First-principles data

[LDA] tetragonal Cu2GeLaSi (space group I4mm, tetragonal), bismuth dopant on a silicon site (Bi_Si), sublattice concentration 1/5 (remark: doubtful: it includes the strain energy of another functional's geometry): substitution energy E_sub = 0.8 eV